Computed values

CoAsO4 in C2/m, #12, isolated sheet, 1 layer by HSE06+D3 → EA 5.17 eV
Ga6Te5Se in Cm, #8, isolated sheet, 1 layer by HSE06+D3 (remark: doubtful) → EA 3.30 eV
(11-20) strontium hexafluorogermanate surface in R-3m, #166, 7.1 Å film by HSE06 → EA 2.70 eV
(100) BeCu2Br4 surface in I-42m, #121, 5.6 Å film by r2SCAN+SOC → EA 2.92 eV
(100) ordered Cd0.2Hg0.8S0.4Se0.6 surface in I-4m2, #119, 6.4 Å film by TASK → EA 4.09 eV
VPt3S2Se6, sheet by r2SCAN+D3(BJ) → EA 5.09 eV
(11-20) MgCd2S2Te surface in P3m1, #156, 10.6 Å film by HSE06 → EA 3.66 eV
(11-20) In5NP2Sb2 surface in R3m, #160, 6.3 Å film by r2SCAN+SOC (remark: doubtful: the cells may differ in a second way, such as a distortion that only some of them made, so their differences needn't come from the stated change) → EA 4.33 eV
RhPoBr in C2/m, #12, isolated sheet, 3 layers by HSE06+D3 → EA 3.90 eV
MgZn4S3Te2 in R3m, (11-20) surface, 8.0 Å film by HSE03 → EA 3.28 eV
(001) pyrite-type iron ditelluride surface in Pa-3, #205, 6.2 Å film by r2SCAN → EA 4.40 eV
TiSiO4 in P21/c, (010) surface, 8.8 Å film by HISS → EA 4.82 eV
(110) SrScCuSeTe2 surface in Cmcm, #63, 4.0 Å film by rev-vdW-DF2 → EA 4.15 eV
(100) ordered In0.2Al0.8Sb surface in I-4m2, #119, 8.8 Å film by PBEsol → EA 4.16 eV
AsP5, neutral v_P defect (site 4 of 5) in a sheet, 30-atom cell by r2SCAN (remark: doubtful) → EA 4.73 eV
(11-20) radium oxide surface in P63/mmc, #194, 7.8 Å film by r2SCAN → EA 0.68 eV
(11-20) MgBeSe2 surface in P3m1, #156, 7.8 Å film by PBE0@PBE → EA 2.26 eV
MoSeTe, isolated sheet by r2SCAN+D3(BJ) → EA 3.89 eV
(101) PtTe surface in P42/mmc, #131, 13.6 Å film by HSE06 → EA 4.67 eV
Pb5S2SeTe2 in Imm2, (010) surface, 9.3 Å film by revTPSS → EA 3.64 eV
(100) ordered In0.2Ga0.8As surface in I-4m2, #119, 4.1 Å film by r2SCAN+rVV10 → EA 3.71 eV
ordered MoSSe0.5Te0.5 in C2/m, #12, isolated sheet, 2 layers by r2SCAN+rVV10 → EA 4.49 eV
AsSe2 in C2/m, #12, isolated sheet, 3 layers by HSE06+D3 → EA 3.92 eV
(11-20) Nd2CN2O2 surface in P-3m1, #164, 3.8 Å film by PBEsol → EA 3.21 eV